[DFT (PBE)] RuCo₃Si₄ (space group R3), +3% biaxial strain in the (0001) plane (remark: doubtful): ΔE vs. the undeformed cell = 22.18 meV/atom
[DFT (PBE)] SnSi3O8 (space group C2/m), -1% uniaxial strain along [010]: calculated lowest direct band-gap energy E_dir = 3.217 eV